Q: What does HSE06 on r²SCAN geometries give for an O atom (bonded to 1 In, 1 Ga and 1 Zn; 3.08 Å from the defect) at an O vacancy holding one H (charge +1; as H on metal; the missing O was bonded to 2 In and 1 Ga; nearest metals Ga at 1.8 Å, In at 2.3 Å, In at 2.7 Å, Zn at 3.2 Å and In at 3.5 Å) in a-InGaZnO4 at a low density of 4.75 g/cm³ (remark: such values missed their lab check; a learned potential made the glass)?
A: The quadrupole coupling C_Q of ¹⁷O is 6.05 MHz.

Q: What does LAK on r²SCAN geometries give for an O atom (bonded to 4 In at 2.11 to 2.40 Å) in amorphous oxide with a metal composition of In:Ga:Zn = 3:1:1 (defect-free, quenched sample 3) (remark: such values missed their lab check; a learned potential made the glass)?
A: The quadrupole coupling C_Q of ¹⁷O is 2.79 MHz.

Task: estimate the LAK on r²SCAN geometries result for an O atom (bonded to 1 Ga and 2 Zn; 2.65 Å from the defect) at interstitial H (charge -1; as a hydroxyl; nearest metals Zn at 2.4 Å, Zn at 2.5 Å, Ga at 2.5 Å, Ga at 2.8 Å and In at 3.2 Å) in amorphous oxide with a metal composition of In:Ga:Zn = 1:1:4 (remark: such values missed their lab check; a learned potential made the glass; it may ionize in a larger cell; metals trap two of the electrons, and in HSE06 such forms are almost never as stable as charge +1; includes a lasting rearrangement of the glass).
Answer: quadrupole coupling C_Q of ¹⁷O -3.50 MHz

Task: estimate the LAK on r²SCAN geometries result for an O atom (bonded to 3 In and 1 Zn; 2.45 Å from the defect) at interstitial H (charge -1; as a hydroxyl; nearest metals Zn at 2.2 Å, In at 2.4 Å, In at 2.6 Å, Ga at 2.7 Å and Zn at 3.2 Å) in amorphous oxide with a metal composition of In:Ga:Zn = 4:1:1 (remark: such values missed their lab check; a learned potential made the glass; the structure isn't a minimum in HSE06; metals trap two of the electrons, and in HSE06 such forms are almost never as stable as charge +1; includes a lasting rearrangement of the glass).
Answer: quadrupole coupling C_Q of ¹⁷O -1.40 MHz

Task: estimate the HSE06 on r²SCAN geometries result for an O atom (bonded to 3 In and 1 Ga; to 2 In, 1 Ga and 1 Zn without the defect; 2.78 Å from the defect) at an O vacancy (charge +2; the missing O was bonded to 2 In and 1 Zn; nearest metals Zn at 2.1 Å, In at 2.4 Å, In at 2.4 Å, Zn at 3.0 Å and In at 3.3 Å) in amorphous In-Ga-Zn oxide (In:Ga:Zn = 5:1:6) (remark: such values missed their lab check; a learned potential made the glass; includes a lasting rearrangement of the glass).
Answer: quadrupole coupling C_Q of ¹⁷O 2.42 MHz

Q: What does HSE06 on r²SCAN geometries give for an O atom (bonded to 3 Ga; 3.94 Å from the defect) at interstitial H (charge -1; as H on metal; nearest metals In at 1.8 Å, Ga at 2.1 Å, In at 2.3 Å, Ga at 3.3 Å and In at 3.4 Å) in amorphous InGaO_x (In/Ga = 1/1) (remark: such values missed their lab check; a learned potential made the glass; usually not the lowest form at this charge)?
A: The quadrupole coupling C_Q of ¹⁷O is 5.94 MHz.

Task: estimate the r2SCAN meta-GGA result for an O atom (bonded to 2 Ga and 1 Zn at 1.85 to 2.04 Å) in amorphous oxide with a metal composition of In:Ga:Zn = 1:1:2 (defect-free, quenched sample 6) (remark: such values missed their lab check; a learned potential made the glass).
Answer: quadrupole coupling C_Q of ¹⁷O 5.85 MHz and field-gradient asymmetry η 0.30

Q: What does HSE06 on r²SCAN geometries give for an O atom (bonded to 3 In and 1 Ga; 2.96 Å from the defect) at an O vacancy holding two H (charge +2; as one H on metal and a hydroxyl; the missing O was bonded to 3 In and 1 Zn; nearest metals Zn at 1.8 Å, In at 2.1 Å, In at 2.4 Å, In at 2.4 Å and Ga at 3.8 Å) in amorphous oxide with a metal composition of In:Ga:Zn = 2:1:1 (remark: such values missed their lab check; a learned potential made the glass)?
A: The quadrupole coupling C_Q of ¹⁷O is -2.45 MHz.

Q: What does r2SCAN meta-GGA give for an O atom (bonded to 2 In and 1 Ga; 3.63 Å from the defect) at an O vacancy (charge 0; the missing O was bonded to 3 In; nearest metals In at 1.5 Å, In at 2.1 Å, In at 2.5 Å, Zn at 2.8 Å and Zn at 3.3 Å) in amorphous oxide with a metal composition of In:Ga:Zn = 4:2:3 (remark: such values missed their lab check; a learned potential made the glass)?
A: The quadrupole coupling C_Q of ¹⁷O is 5.04 MHz and the field-gradient asymmetry η is 0.30.